Computed values

- SrGeH₆ (space group R3̄m): r²SCAN θD from the mean sound velocity 411.9 K
- In3AlP2Sb2 (space group Cm): SevenNet-0 (machine-learned potential) θD from the mean sound velocity 200.7 K
- Na₂LiSbS₄ (space group C2): MACE-MPA-0 (machine-learned potential) θD from the mean sound velocity 181.9 K
- ordered Cs₀.₅K₁.₅S (space group P4̄m2), same cell size and shape as CsRb₃S₂: r²SCAN θD from the mean sound velocity 151.4 K
- Sn₃PtS₇Te (space group R3m): GGA-PBEsol θD from the mean sound velocity 250.2 K
- K₂TeO₄ (space group I4/mmm), same cell size and shape as Rb₂TeO₄: GGA-PBEsol θD from the mean sound velocity 345.9 K
- Sr₂CdGeN (space group P2₁/m), same cell size and shape as Sr₂ZnGeN: GGA-PBEsol θD from the mean sound velocity 254.4 K
- LaTlS₂ (space group R3̄m): r²SCAN θD from the mean sound velocity 213.1 K
- Ti₃Si (space group Fm3̄m): optB86b-vdW θD from the mean sound velocity 379.1 K
- Rh₂Zn₃Pt₃ (space group C222): GGA-PBEsol θD from the mean sound velocity 287.4 K
- IrGa (space group Pnma): r²SCAN θD from the mean sound velocity 238.6 K
- WN (space group Pnma): r²SCAN θD from the mean sound velocity 558.2 K
- BaAg₂ (space group P6/mmm): SG4 θD from the mean sound velocity 169.7 K
- Mo₄Co₂NiRu (space group Pmm2): GGA-PBEsol θD from the mean sound velocity 442.1 K
- La3CuHfS7 (space group P63): r²SCAN (remark: doubtful: it relaxed to a cell whose proportions differ from the given one's by over 8%) θD from the mean sound velocity 221.1 K
- Ba3ZnAlSn2 (space group Imm2): GGA-PBEsol θD from the mean sound velocity 184.5 K